crystal & system & theory & remark & result \\
\hline
(2×1)-reconstructed Si(100) surface with each dimer atom capped by a single H & ordered monolayer of the alkyne C6H10 (Si-H* + R-C≡CH → Si-CH=CHR*, R = butyl), 2-molecule cell, 3.38 molecules/nm² & rev-vdW-DF2 & this kind of calculation missed its lab check; such changes were mostly too negative & change in work function on coating (the step in the vacuum level, with no band bending) -0.89 eV \\
bare Cu(111) surface & ordered monolayer of the carboxylic acid C3H6O2 (R-COOH → RCOO* + ½ H2, R = ethyl), 1-molecule cell, 4.55 molecules/nm² & BEEF-vdW on rev-vdW-DF2 geometries & this kind of calculation missed its lab check; such changes were mostly too negative & change in work function on coating -0.89 eV \\
bare monoclinic HfO2(-111) & ordered monolayer of the thiol C11H25NS (R-SH → RS* + H*, R = 11-aminoundecyl, H* on a surface anion), 2.29 molecules per nm², 1 per cell & r2SCAN+rVV10 on rev-vdW-DF2 geometries & this kind of calculation missed its lab check; such changes were mostly too negative & change in work function on coating (the step in the vacuum level, with no band bending) -1.49 eV \\
bare Co(0001) & ordered monolayer of the thiol C11H24OS (R-SH → RS* + ½ H2, R = 11-hydroxyundecyl), 3.81 molecules per nm², 1 per cell & BEEF-vdW on rev-vdW-DF2 geometries & this kind of calculation missed its lab check; such changes were mostly too negative & change in work function on coating -2.51 eV \\
bare Cu2O(111) & ordered monolayer of the sulfonic acid C10H5F17O3S (R-SO3H → RSO3* + H*, R = 1H,1H,2H,2H-perfluorodecyl, H* on a surface anion), 2.15 molecules per nm², 2 per cell & BEEF-vdW on rev-vdW-DF2 geometries & this kind of calculation missed its lab check; such changes were mostly too negative; a non-stoichiometric surface may be more stable; includes a rearrangement of the surface & change in work function on coating (the step in the vacuum level, with no band bending) 0.10 eV \\
bare Mo(110) surface & ordered monolayer of the phosphonic acid C10H6F17O3P (R-PO(OH)2 → RPO3H* + ½ H2, R = 1H,1H,2H,2H-perfluorodecyl), 1-molecule cell, 2.86 molecules/nm² & rev-vdW-DF2 & this kind of calculation missed its lab check; such changes were mostly too negative & change in work function on coating -0.84 eV \\
bare W(110) surface & ordered monolayer of the thiol C11H24OS (R-SH → RS* + ½ H2, R = 11-hydroxyundecyl), 2-molecule cell, 4.04 molecules/nm² & rev-vdW-DF2 & this kind of calculation missed its lab check; such changes were mostly too negative & change in work function on coating -1.70 eV \\
(0001)-oriented alpha-quartz SiO$_2$ substrate with 9.7 geminal surface hydroxyls per nm² & ordered monolayer of the silanetriol C4H12O3Si (O-H* + R-Si(OH)3 → O-Si(OH)2R* + H2O, R = butyl), 2-molecule cell, 3.25 molecules/nm² & rev-vdW-DF2 & this kind of calculation missed its lab check; such changes were mostly too negative; the silanes aren't cross-linked; includes a rearrangement of the surface & change in work function on coating (the step in the vacuum level, with no band bending) -0.31 eV \\
4H-SiC(0001), with one OH on each top Si atom & ordered monolayer of the silanetriol C12H28O3Si (O-H* + R-Si(OH)3 → O-Si(OH)2R* + H2O, R = dodecyl), 2-molecule cell, 3.49 molecules/nm² & optB88-vdW on rev-vdW-DF2 geometries & this kind of calculation missed its lab check; on the hexagonally stacked one of this polytype's two terraces; such changes were mostly too negative; the silanes aren't cross-linked & change in work function on coating (the step in the vacuum level, with no band bending) 0.99 eV \\
uncoated TiN(100) substrate & ordered monolayer of the carboxylic acid C9H18O2 (R-COOH → RCOO* + ½ H2, R = octyl), 2-molecule cell, 4.48 molecules/nm² & r2SCAN+rVV10 on rev-vdW-DF2 geometries & this kind of calculation missed its lab check; such changes were mostly too negative & change in work function on coating 0.21 eV \\
pristine anatase TiO$_2$(101) & ordered monolayer of the alcohol C4H10O (R-OH → RO* + H*, R = butyl, H* on a surface anion), 1-molecule cell, 2.58 molecules/nm² & optB88-vdW on rev-vdW-DF2 geometries & this kind of calculation missed its lab check; such changes were mostly too negative; protons moved, so the layer isn't quite the equation's product & change in work function on coating (the step in the vacuum level, with no band bending) -1.87 eV \\
clean monoclinic WO$_3$(001) & ordered monolayer of the carboxylic acid C12H24O2 (R-COOH → RCOO* + H*, R = undecyl, H* on a surface anion), 1-molecule cell, 1.84 molecules/nm² & r2SCAN+rVV10 on rev-vdW-DF2 geometries & this kind of calculation missed its lab check; such changes were mostly too negative; protons moved, so the layer isn't quite the equation's product & change in work function on coating (the step in the vacuum level, with no band bending) -1.31 eV \\